Within r2SCAN+rVV10, Cs3 Cu4 Se4 (space group Pm) is found to have a ρ_calc of 5.13 g/cm^3, an energy of cohesion of 3.39 eV per atom and a density of states at the Fermi level of 0.221 per eV per atom.
Br1 La1 Te1 (space group P4/nmm) was studied in a learned potential, quasi-harmonic to first order, on a structure that the potential relaxed and DFT didn't, where its coefficient of linear thermal expansion parallel to c at 300 K (machine learning force field) equals 13.2 10⁻⁶/K.
Ag2 Ba2 Te3 (space group R-3m) was studied in G0W0 with the Wannier-Mott model (from r2SCAN) (remark: with the binding by the Wannier-Mott model), where its calculated G0W0+BSE optical gap equals 2.28 eV.
Rh3 Ti1 (space group Pm-3m) was studied in r²SCAN, where its room-temperature resistivity equals 12.0 μΩ·cm.
Within r²SCAN, As2 Cd1 O6 (space group P-31m) is found to have a ρ_calc of 5.97 g/cm^3, a formation energy with respect to competing phases of -65 meV per atom and an energy of cohesion of 4.06 eV per atom.
Within r2SCAN, of the electrons alone, at long wavelengths, B3 Na3 O9 Sm2 (space group Ima2) is found to have a refraction index of 1.732 and a birefringence Δn of 0.034.
Cl4 Zr1 (space group Pca2_1) was studied in HSE06, where its calculated Eg^dir equals 4.85 eV.
Cs1 Hg1 Nb1 Te4 (space group I-4) was studied in HSE06, where its calculated bandgap equals 1.77 eV.
I1 K1 O3 (space group Pna2_1) was studied in G₀W₀@r2SCAN (with r2SCAN's spin-orbit coupling added), where its calculated G0W0+SOC direct band gap equals 5.00 eV and its calculated minimum direct gap minus fundamental gap from G0W0 with spin-orbit coupling equals 0.00 eV.
Cs1 Sb2 Zn1 (space group P2_1/c) was studied in r²SCAN, where its formation energy per atom equals -0.35 eV per atom.
Al2 Mg1 (space group Immm) was studied in GGA-PBEsol, where its electron-phonon-coupling-weighted log-average phonon energy equals 20.1 meV, its clean-limit London penetration depth equals 24 nm, its ξ_clean equals 928 nm, its relative spread of the superconducting gap Δk across the Fermi surface equals 37 % and its λ × mean-squared phonon energy equals 276 meV².
Within rev-vdW-DF2, Br2 Cl2 I1 In1 (space group C2/m) is found to have a formation energy per atom of -0.69 eV per atom.
Within r²SCAN, Ni1 Si1 (space group Pmmn) is found to have a room-temperature resistivity of 9.6 μΩ·cm. Experiment gives Ni1 Si1 (Pnma) a resistivity of 10.5 μΩ cm (298 K).
K5Ti3O6F5 (space group P21) was studied in r2SCAN+rVV10, where its cell volume per atom equals 13.9 Å^3/atom.
Al1 Ir2 Y1 (space group R-3m) was studied in r²SCAN, where its formation energy per atom equals -0.99 eV per atom.
Within r2SCAN+rVV10, Br1 Cu1 Se2 (space group P2_1/c) is found to have a calculated bandgap of 0.82 eV.